{"compound": "monoclinic KCo(HCO2)3", "space_group": "C2/c", "method": "r²SCAN+U", "computed minimum direct band gap [eV]": 3.64}
{"compound": "triclinic AuSbCl6", "space_group": "P-1", "method": "r²SCAN+rVV10", "occupied Cl 3p band center relative to the valence band maximum [eV]": -2.62}
{"compound": "monoclinic Ni(OH)2", "space_group": "Cm", "method": "r²SCAN+U", "electron effective mass m* [m_0]": 0.51}
{"compound": "hexagonal TiNiC", "space_group": "P-62m", "method": "r2SCAN", "volume-normalised absorption cross-section of a small spherical particle in water over 400–700 nm [μm²/μm³]": 10, "volume-normalised absorption cross-section of a small spherical particle in water over 700–1350 nm [μm²/μm³]": 4.6}